{"formula": "single-layer MoS₂ with an amorphous Al₂O₃ overlayer", "case": "O atom (bonded to 2 Al at 1.72 to 1.74 Å with an angle of 119°; 3.1 Å from the defect's centre; 1.6 Å into the amorphous Al2O3 from the interface) at an O dangling bond (backed by two Al) (charge -1; 1.1 Å into the amorphous Al2O3 from the interface) in a stack", "xc": "r2SCAN ΔSCF on HSE06+D3(BJ) geometries", "remark": "atoms' shifts narrowly missed their lab check; one small model of the interface; includes a wider rearrangement of the stack", "O 1s binding energy shift relative to the average inside the defect-free amorphous Al₂O₃ [eV]": -2.00}
{"formula": "Si₀.₅Ge₀.₅(100)-(2×1) with its dimer atoms each bearing one F", "case": "etch step (*Ge)GeF3 + HF(g) → *GeH + GeF4(g) (HF breaking the last Ge-Ge back bond; once the site has reacted with 2 F2), 1.22 nm² supercell", "xc": "ωB97M-V//r2SCAN+rVV10", "remark": "not checked against measurements; one random arrangement of the alloy", "energy of adsorption before the reaction step (negative if bound) [eV]": -0.45, "energy change of reaction, separated reactants to products after desorption [eV]": 0.47, "energy of reaction from the isolated reactants to the adsorbed products, without desorption [eV]": -0.08, "energy change on desorption of the gaseous product [eV]": 0.55}
{"formula": "an As vacancy near the interface of pseudomorphic Al0.25Ga0.75As on GaAs(001)", "case": "6.4 Å into the GaAs from interface 1, at a site bonded to 4 Ga", "xc": "r²SCAN", "remark": "one site in one model; a metastable level in HSE06; the defect moves or rebonds away from this site; not converged with the cell's size; the same calculation in HSE06 missed its lab check", "trap energy ET − EV for the -1/-2 transition, with respect to the GaAs valence band [eV]": 0.74, "trap energy ET − EV for the -2/-3 transition, with respect to the GaAs valence band [eV]": 0.50}
{"formula": "tetragonal O2 Ti1", "sg": "#136", "case": "rutile-type, [001] shear of (010) planes, otherwise stress-free", "xc": "r²SCAN", "minimum phonon frequency over q-points commensurate with a small supercell at a shear strain of 1.4% (excluding acoustic modes at Γ, imaginary given as negative) [THz]": 1.50}